GaCd2LiS4 (No. 82) by HSEsol → calculated E_gap 2.88 eV